- scheelite-type silver(I) perrhenate, (001) surface, 8.5 Å thick: HSE06@PBE EA 4.75 eV
- zirconium titanate, (001) thin film, t<sub>film</sub> ≈ 8 Å, surface ∥ parent {001}_tet, Se replacing the outermost O: HSE06 EA 4.80 eV
- GeBi<sub>2</sub>Te<sub>4</sub> (space group R-3m), atomically thin sheet, 2L: LDA+SOC EA 4.95 eV
- Mo<sub>2</sub>S<sub>3</sub>Se, atomically thin sheet: HSE06 (remark: doubtful) EA 3.92 eV
- Ge₃SSeTe (space group Cm), (010) slab, 6.0 Å thick layer: LAK EA 4.14 eV
- AuCu<sub>3</sub>OS (space group R3m), (11-20) surface, 6.6 Å thick: optB88-vdW EA 4.50 eV
- Pb<sub>2</sub>SSe (space group R-3m), (11-20) surface, 4.3 Å thick: LAK EA 3.00 eV
- copper indium oxide (space group R3m), (11-20) surface, 5.2 Å thick: PBEsol EA 4.59 eV